Calculated properties

MgZn3Se3Te (R3m) by r2SCAN+D3(BJ)-ATM+SOC => hole mass (harmonic mean over directions) 0.275 m_e
tetragonal sodium copper carbide (NaCuC2) (P4/mmm) by HLE17 => hole mass (harmonic mean over directions) 2.110 m_e